Simulation summary

r2SCAN + T-matrix and Boltzmann transport predicts that a Re-on-Al substitution in AlN (isotropic average, defect density 1e20 cm-3, +2 charge state, 2 unpaired spins, electron-phonon scattering not included) (remark: this method missed its lab check on dopants that give free carriers; the defect's scattering is probably a little low; leaves out scattering by the defect's spin or reorientation) has a phononic thermal conductivity kph at 200 K of 125 W/(m·K), a phononic thermal conductivity kph at 400 K of 85.5 W/(m·K) and a phononic thermal conductivity kph at 600 K of 65.0 W/(m·K).

r2SCAN+rVV10 gives H2O adsorbed on a full inhibitor layer of trimethoxy(propyl)silane (bound by Si(nPr)(OMe)3 → SiC5H13O2* + CH2O* + ½ H2; 2.0 per nm²) on bare Mo(110) (1.54 nm² cell) a μ_cell(after adsorption) − μ_cell(before adsorption), positive for the positive end outward of 0.12 e Å, an adsorption-induced change in work function, ΔW of -0.15 eV, an adsorption-energy ZPE correction of 0.10 eV and a harmonic-limit adsorption entropy at 250 °C, 1 bar of -152 J/(mol K).

HSE06 ΔSCF on r2SCAN geometries predicts that an In atom (with a share of the trapped electrons; neighbours O at 2.12, 2.13, 2.15 and 2.35 Å; nearest metal Zn at 3.00 Å; 2.68 Å from the defect) at interstitial H (charge -1; as a hydroxyl; nearest metals In at 2.6 Å, In at 2.7 Å, In at 2.7 Å, In at 2.8 Å and In at 2.9 Å) in amorphous In-Ga-Zn oxide (In:Ga:Zn = 10:1:1) (remark: not checked against measurements; a learned potential made the glass; it may ionize in a larger cell; metals trap two of the electrons, and in HSE06 such forms are almost never as stable as charge +1; without the cell's charged background, about 0.2 eV higher per unit of positive charge) has an In 3d chemical shift in binding energy, referenced to the average of all In sites in the defect-free film of -0.07 eV.

PBE0-D3(BJ) on r2SCAN+rVV10 geometries gives one He atom in amorphous HfO2 (at one cell's lowest site, centred 2.31 Å from the nearest atom of the undisturbed glass, closest contact He to O 2.39 Å) (remark: not checked against measurements; a learned potential made the glass) a binding energy of the dissolved species in the host (free gas as zero, negative if bound) of 0.21 eV.